DFT results

[r²SCAN+rVV10 shifted to the HSE06 gap] Ca₂CdAs₂ (space group Cmc2₁, no. 36): n (E ∥ a, λ = 589 nm) = 3.62, n_b(589 nm) = 3.90, refractive index n in the crystallographic c direction at λ = 589 nm = 3.55
[r²SCAN+U shifted to the HSE06 gap] GeVO(PO₄) (space group P1̄, no. 2): refractive index n at 11° from [010] (λ = 589 nm) = 1.86, refractive index (589 nm, 34° from c) = 1.95, refractive index at 589 nm in a direction 10° from the a axis = 1.98
[r²SCAN+rVV10 shifted to the HSE06 gap] NdY2In3Se6 (space group C2/m): n_b(589 nm) = 3.27, n (E ∥ a, λ = 589 nm) = 3.27, index of refraction at 589 nm for light polarized perpendicular to the ab-plane = 3.68
[r²SCAN+rVV10 shifted to the HSE06 gap] SnN₂Se₂ (space group C2/m, no. 12): index of refraction at 589 nm for light polarized perpendicular to the ab-plane = 2.38, n_b(589 nm) = 2.81, n (E ∥ a, λ = 589 nm) = 2.83